Computed values

r²SCAN gives an O atom (neighbours Ga at 1.82 Å (which has 4 O), Zn at 2.04 Å (4 O), In at 2.15 Å (5 O); 4.0 Å from the defect) at an O vacancy (charge 0; the missing O was bonded to 2 In and 1 Zn; nearest metals Zn at 1.6 Å, In at 1.9 Å, In at 1.9 Å, Ga at 3.3 Å and Zn at 3.6 Å) in InGaZnO4 quenched into the amorphous state at 3 K ps⁻¹ (remark: such values missed their lab check; a learned potential made the glass) a quadrupole coupling C_Q of ¹⁷O of 3.73 MHz and a field-gradient asymmetry η of 0.60. LAK on r²SCAN geometries predicts that an O atom (bonded to 2 Ga and 1 Zn at 1.81 to 2.00 Å) in In-Ga-Zn oxide (amorphous, 1:4:1 metal atomic ratio) (defect-free, quenched sample 2) (remark: such values missed their lab check; a learned potential made the glass) has a quadrupole coupling C_Q of ¹⁷O of 4.46 MHz. HSE06 on r²SCAN geometries predicts that an O atom (bonded to 2 In and 1 Ga; 2.35 Å from the defect) at an O vacancy (charge 0; the missing O was bonded to 1 In and 3 Ga; nearest metals In at 1.5 Å, Ga at 1.6 Å, Ga at 2.7 Å, Ga at 2.7 Å and Ga at 3.1 Å) in amorphous In-Ga oxide (In:Ga = 1:1) (remark: such values missed their lab check; a learned potential made the glass; includes a lasting rearrangement of the glass) has a quadrupole coupling C_Q of ¹⁷O of 6.30 MHz. r²SCAN gives an O atom (bonded to 1 In, 1 Ga and 1 Zn; 2.82 Å from the defect) at an O vacancy holding one H (charge +1; as H on metal; the missing O was bonded to 1 In and 3 Zn; nearest metals In at 2.0 Å, Zn at 2.1 Å, Zn at 2.2 Å, Zn at 2.7 Å and Zn at 3.2 Å) in In-Ga-Zn oxide (amorphous, 3:1:1 metal atomic ratio) (remark: such values missed their lab check; a learned potential made the glass) a quadrupole coupling C_Q of ¹⁷O of 4.23 MHz and a field-gradient asymmetry η of 0.73. r²SCAN gives an O atom (bonded to 3 Ga at 1.88 to 1.97 Å) in amorphous Ga2O3 (defect-free, quenched sample 1) (remark: such values missed their lab check; a learned potential made the glass) a quadrupole coupling C_Q of ¹⁷O of 3.58 MHz and a field-gradient asymmetry η of 0.56. r²SCAN gives an O atom (bonded to 2 Ga and 1 Zn; 3.82 Å from the defect) (the lower in coupling of 2 such) at interstitial H (charge +1; as a hydroxyl; nearest metals Zn at 2.3 Å, Zn at 2.5 Å, Zn at 2.5 Å, In at 2.6 Å and Ga at 2.7 Å) in In-Ga-Zn oxide (amorphous, 1:1:4 metal atomic ratio) (remark: such values missed their lab check; a learned potential made the glass) a quadrupole coupling C_Q of ¹⁷O of 3.73 MHz and a field-gradient asymmetry η of 0.88. HSE06 on r²SCAN geometries gives an O atom (bonded to 2 In and 2 Zn; 3.84 Å from the defect) at interstitial H (charge +1; as a hydroxyl; nearest metals Zn at 2.3 Å, Zn at 2.4 Å, In at 2.4 Å, Zn at 2.4 Å and In at 2.8 Å) in amorphous In-Zn oxide (In:Zn = 1:2) (remark: such values missed their lab check; a learned potential made the glass) a quadrupole coupling C_Q of ¹⁷O of 1.38 MHz. HSE06 on r²SCAN geometries predicts that an O atom (bonded to 4 In; 2.49 Å from the defect) at an O vacancy holding two H (charge 0; as two H on metals; the missing O was bonded to 4 In; nearest metals In at 2.1 Å, In at 2.2 Å, In at 2.2 Å, In at 2.3 Å and Zn at 3.5 Å) in amorphous indium zinc oxide with an atomic In:Zn ratio of 1:1 (remark: such values missed their lab check; a learned potential made the glass) has a quadrupole coupling C_Q of ¹⁷O of -1.51 MHz. HSE06 on r²SCAN geometries gives an O atom (bonded to 2 Ga and 2 Zn; 2.98 Å from the defect) at an O vacancy holding one H (charge -1; as H on metal; the missing O was bonded to 1 In and 3 Ga; nearest metals Ga at 1.8 Å, Ga at 2.2 Å, In at 2.2 Å, Ga at 2.4 Å and Ga at 3.0 Å) in In-Ga-Zn oxide (amorphous, 1:3:2 metal atomic ratio) (remark: such values missed their lab check; a learned potential made the glass; metals trap two of the electrons, and in HSE06 such forms are almost never as stable as charge +1; includes a lasting rearrangement of the glass) a quadrupole coupling C_Q of ¹⁷O of 3.96 MHz. HSE06 on r²SCAN geometries predicts that an O atom (bonded to 4 In and 1 Zn at 1.94 to 2.56 Å) in amorphous indium zinc oxide with an atomic In:Zn ratio of 2:1 (defect-free, quenched sample 1) (remark: such values missed their lab check; a learned potential made the glass) has a quadrupole coupling C_Q of ¹⁷O of 2.08 MHz. r²SCAN predicts that an O atom (bonded to 2 In, 1 Ga and 1 Zn; 3.56 Å from the defect) at an O vacancy holding one H (charge -1; as H on metal; the missing O was bonded to 2 In, 1 Ga and 1 Zn; nearest metals In at 1.5 Å, In at 1.8 Å, In at 2.6 Å, In at 2.8 Å and Ga at 3.4 Å) in In-Ga-Zn oxide (amorphous, 2:3:1 metal atomic ratio) (remark: such values missed their lab check; a learned potential made the glass; metals trap two of the electrons, and in HSE06 such forms are almost never as stable as charge +1) has a quadrupole coupling C_Q of ¹⁷O of 3.36 MHz and a field-gradient asymmetry η of 0.09. LAK on r²SCAN geometries predicts that an O atom (bonded to 2 In and 2 Zn; 2.63 Å from the defect) at interstitial H (charge +1; as a hydroxyl; nearest metals Zn at 2.6 Å, Zn at 2.6 Å, In at 2.6 Å, Zn at 2.8 Å and Zn at 2.8 Å) in In-Ga-Zn oxide (amorphous, 5:1:6 metal atomic ratio) (remark: such values missed their lab check; a learned potential made the glass; includes a lasting rearrangement of the glass) has a quadrupole coupling C_Q of ¹⁷O of 1.96 MHz. HSE06 on r²SCAN geometries gives an O atom (bonded to 3 Ga and 1 Zn; to 2 Ga and 2 Zn without the defect; 3.07 Å from the defect) at interstitial H (charge -1; as H on metal; nearest metals Zn at 1.6 Å, Zn at 1.6 Å, Zn at 2.6 Å, Zn at 2.8 Å and Zn at 3.5 Å) in amorphous gallium zinc oxide with an atomic Ga:Zn ratio of 1:2 (remark: such values missed their lab check; a learned potential made the glass; usually not the lowest form at this charge; includes a lasting rearrangement of the glass; the sign means little, as η is near 1) a quadrupole coupling C_Q of ¹⁷O of -2.27 MHz. LAK on r²SCAN geometries predicts that an O atom (bonded to 2 Ga and 1 Zn; 3.04 Å from the defect) at an O vacancy (charge +2; the missing O was bonded to 1 In, 1 Ga and 2 Zn; nearest metals Zn at 2.4 Å, In at 2.4 Å, Zn at 2.6 Å, Ga at 2.8 Å and Ga at 3.6 Å) in In-Ga-Zn oxide (amorphous, 1:1:2 metal atomic ratio) (remark: such values missed their lab check; a learned potential made the glass; includes a lasting rearrangement of the glass) has a quadrupole coupling C_Q of ¹⁷O of 5.14 MHz. LAK on r²SCAN geometries gives an O atom (neighbours Ga at 1.83 Å (which has 4 O), Ga at 2.01 Å (5 O), In at 2.24 Å (5 O); 3.27 Å from the defect) at an O vacancy (charge 0; the missing O was bonded to 2 In and 2 Ga; nearest metals In at 2.0 Å, In at 2.0 Å, Ga at 2.1 Å, Ga at 2.5 Å and Ga at 3.1 Å) in amorphous indium gallium oxide with an atomic In:Ga ratio of 1:5 (remark: such values missed their lab check; a learned potential made the glass) a quadrupole coupling C_Q of ¹⁷O of -4.58 MHz and a field-gradient asymmetry η of 0.75. r²SCAN with semicore states gives an O atom (bonded to 3 In at 2.08 to 2.20 Å) (the higher in coupling of 2 such) in In2O3 in the amorphous phase (defect-free, quenched sample 1) (remark: such values missed their lab check; a learned potential made the glass) a quadrupole coupling C_Q of ¹⁷O of 3.46 MHz.